PET-OMat-S (machine-learned potential) gives Hf2SrBaO6 in P4/mmm (-1% uniaxial strain along [110]) (remark: doubtful: the cells may differ in a second way, such as a distortion that only some of them made, so their differences needn't come from the stated change) an energy relative to the unstrained cell of -0.208 meV/atom and a uniaxial stress, positive in tension of -1.381 GPa.